1. Ag7Zn3 (C2/m), under biaxial strain of -2% in the (001) plane: PET-OMAD-S (machine-learned potential) strain energy Es 3.937 meV per atom, mean in-plane stress (negative in compression) -2.003 GPa
2. In3AlGaPAs4 (C2), under biaxial strain of -4.5% in the (100) plane: DFT (PBEsol) strain energy Es 32.36 meV per atom, mean in-plane stress (negative in compression) -4.679 GPa
3. TiMoN (I4_1md), under uniaxial strain of +1% in the [110] direction: PET-OMat-S (machine-learned potential) strain energy Es 0.692 meV per atom, longitudinal stress in uniaxial tension (+) or compression (−) 1.843 GPa
4. CoGe2 (P4_2/mnm), under biaxial strain of +2% in the (001) plane: PET-OMat-S (machine-learned potential) strain energy Es 8.142 meV per atom, mean in-plane stress (negative in compression) 3.697 GPa
5. Cu2GaAlSe4 (Aem2), under biaxial strain of +1.2% in the (001) plane: DFT (PBEsol) strain energy Es 1.435 meV per atom, mean in-plane stress (negative in compression) 0.902 GPa
6. Ag9Cu3Sn4 (Pm), -3% biaxial strain in the (010) plane: DFT (PBEsol) (remark: doubtful) strain energy Es 15.92 meV per atom
7. Mo2IrCo5 (Amm2), shear strain of +1.5% between the [010] and [100] directions: PET-OMat-S (machine-learned potential) strain energy Es 0.898 meV per atom, τ 1.606 GPa
8. Ca4ZnO5 (I4), under biaxial strain of +1% in the (001) plane: DFT (PBEsol) strain energy Es 1.811 meV per atom, mean in-plane stress (negative in compression) 2.466 GPa